{"formula": "(101̄4) MnCl₂ surface", "case": "reaction Mn(CO)* + 2 Cl* → Mn vacancy + MnCl2(CO)(g) at a top Mn atom (originally bonded to 5 Cl), 1.58 nm^2 surface supercell", "xc": "rev-vdW-DF2//r²SCAN+rVV10", "remark": "not checked against measurements", "energy cost of releasing the etch product from the surface into the gas phase [eV]": 2.31}
{"formula": "amorphous In-Ga oxide (In:Ga = 3:1)", "case": "O atom (neighbours In at 2.11 Å (which has 4 O), In at 2.19 Å (6 O), In at 2.27 Å (6 O), In at 2.45 Å (5 O); 2.59 Å from the defect) at an O vacancy (charge +2; the missing O was bonded to 3 In; nearest metals In at 2.3 Å, In at 2.5 Å, In at 2.6 Å, In at 2.6 Å and Ga at 3.5 Å)", "xc": "r²SCAN with a full core hole", "remark": "such values missed their lab check; a learned potential made the glass", "O K-edge onset energy relative to that of the same atom in the defect-free cell [eV]": -0.65, "defect-induced shift of the same atom's O K-edge absorption centroid [eV]": -0.34}
{"formula": "reaction 2 Ni(tmeda)Cl2(g) + 8 SiHCl3(g) → Ni2Si(s) + 2 tmeda(g) + 7 SiCl4(g) + 4 H2(g)", "case": "tmeda: tetramethylethylenediamine", "xc": "ωB97M(2) with measured sublimation enthalpies and rev-vdW-DF2's formation energy of the solid", "remark": "the same calculation in ωB97M-V missed its lab check", "change in enthalpy on reaction, ΔH, at 298 K [eV]": -1.76}
{"formula": "interstitial F at the Σ5 (310)[001] symmetric tilt grain boundary in fluorite NiSi2", "case": "one solute atom per 0.92 nm²", "xc": "r2SCAN meta-GGA", "remark": "not checked against measurements; the fracture surfaces are metastable; the cut leaves faces that lie above the crystal's plain ones", "change in Griffith work of interfacial separation per solute atom (Rice-Wang, negative if embrittling), solute at the energetically preferred site on either fracture surface [eV]": -1.56, "W_sep(segregated) − W_sep(clean), solute at the lowest-energy site on either fracture surface [J/m2]": -0.27, "free-surface segregation energy ΔE_seg^FS in NiSi₂, relative to the solute on an interstitial bulk site, for the most stable site on either fracture surface (negative = segregation favored) [eV]": -3.96}
{"formula": "gas-phase reaction SiCl(CH₃)₃ + CH₃OH → Si(CH₃)₃(OCH₃) + HCl", "xc": "ωB97M-V//ωB97X-D3(BJ)", "enthalpy of reaction at 298 K [kJ mol⁻¹]": 5.0, "reaction Gibbs free energy (T = 100 °C, p = 1 bar) [kJ mol⁻¹]": 8.8, "reaction Gibbs free energy (T = 200 °C, p = 1 bar) [kJ mol⁻¹]": 10.2, "reaction Gibbs free energy (T = 300 °C, p = 1 bar) [kJ mol⁻¹]": 11.6, "reaction Gibbs free energy (T = 400 °C, p = 1 bar) [kJ mol⁻¹]": 13.0}
{"formula": "dissociative electron attachment to gas-phase PtF producing Pt⁻ and F", "xc": "B2GP-PLYP-D3(BJ)//ωB97X-D3(BJ)", "remark": "not checked against measurements", "0 K thermochemical limit for the reaction [eV]": 1.45}
{"formula": "amorphous In-Ga-Zn oxide (In:Ga:Zn = 1:1:4)", "case": "O atom (bonded to 1 In and 3 Zn; 2.98 Å from the defect) at an O vacancy holding two H (charge +2; as one H on metal and a hydroxyl; the missing O was bonded to 4 Zn; nearest metals Zn at 2.0 Å, Zn at 2.3 Å, Zn at 2.3 Å, Zn at 2.3 Å and Zn at 3.5 Å)", "xc": "LAK on r²SCAN geometries", "remark": "such values missed their lab check; a learned potential made the glass", "nuclear quadrupole coupling constant C_Q of ¹⁷O [MHz]": 2.55}
{"formula": "a-InGaZnO₄ cooled at a rate of 3 × 10¹² K/s", "case": "Ga atom (bonded to 5 O; 3.76 Å from the defect) at interstitial H (charge -1; as a hydroxyl; nearest metals Ga at 2.4 Å, Zn at 2.5 Å, Ga at 2.5 Å, Zn at 2.7 Å and Zn at 2.8 Å)", "xc": "r2SCAN meta-GGA", "remark": "not checked against measurements; a learned potential made the glass; it may ionize in a larger cell; metals trap two of the electrons, and in HSE06 such forms are almost never as stable as charge +1; includes a lasting rearrangement of the glass; without the cell's charged background, about 0.2 eV higher per unit of positive charge; with the core hole its sign may differ", "initial-state Ga 1s binding energy relative to the average for gallium in the defect-free film [eV]": -0.17, "initial-state Ga 1s core-level binding energy shift relative to the same atom in the defect-free structure [eV]": -0.18}
{"formula": "an isolated pair of neutral Cu and Bi atoms", "case": "lowest electronic state found, relative to the separate atoms", "xc": "scalar-relativistic PBE0", "remark": "not checked against measurements", "interaction potential at an internuclear distance of 0.35 Å [eV]": 8419.2, "interaction potential at an internuclear distance of 0.4 Å [eV]": 5790.0, "interaction potential at an internuclear distance of 0.45 Å [eV]": 4102.4, "interaction potential at an internuclear distance of 0.5 Å [eV]": 2944.6, "interaction potential at an internuclear distance of 0.6 Å [eV]": 1553.8, "interaction potential at an internuclear distance of 0.7 Å [eV]": 872.1}
{"formula": "amorphous SiO₂ with 4.1 OH/nm²", "case": "reaction O-H* + O-Co(C5H5)* → (O)2Co* + CpH (later ligand exchange; following O-H* + CoCp2 → O-Co(C5H5)* + CpH; the grafted Co is bonded to one O and one OH of the surface), periodic surface cell, 1.45 nm²", "xc": "ωB97M-V//r²SCAN+rVV10", "remark": "not checked against measurements; one patch of a glass that a learned potential made", "reaction energy to the separated products [eV]": 1.49, "reaction energy with products still adsorbed [eV]": 0.37, "desorption energy of the gas-phase product [eV]": 1.12}
{"formula": "4H-SiC", "sg": "P63mc", "case": "interstitial Mo, net spin 2 μB at charge +2 and 1 μB at charge +1", "xc": "HISS", "remark": "the spin is unsure; such values missed their lab check", "Franck–Condon relaxation energy in charge state +2 after a vertical transition from charge state +1 [eV]": 0.33, "Huang–Rhys factor on the q = +2 potential energy surface, starting from the q = +1 structure": 4.2, "effective harmonic phonon energy of the q = +2 potential energy curve in the +2/+1 configuration coordinate diagram [meV]": 70, "Franck–Condon relaxation energy in charge state +1 after a vertical transition from charge state +2 [eV]": 0.34, "Huang–Rhys factor on the q = +1 potential energy surface, starting from the q = +2 structure": 4.3, "effective harmonic phonon energy of the q = +1 potential energy curve in the +2/+1 configuration coordinate diagram [meV]": 71}
{"formula": "amorphous HfO₂ film with TiN(001) top and bottom electrodes and 5.2 × 10¹⁴ cm⁻² of extra oxygen", "case": "Hf atom (bonded to 6 O at 2.03 to 2.38 Å and 1 Cl at 2.64 Å; bonded to the added Cl; 3.5 Å into the amorphous HfO2 from the electrode's outer plane) at interstitial Cl (2.3 Å into the amorphous HfO2 from the electrode's outer plane) in a stack", "xc": "LAK ΔSCF on r²SCAN geometries", "remark": "atoms' shifts narrowly missed their lab check; one small model of the interface; the stack has a lower, rebuilt form; includes a wider rearrangement of the stack; the frozen core made Hf's shifts 21% too large in test molecules", "ΔE_B(Hf 4f) relative to the same atom in the defect-free system [eV]": -0.34}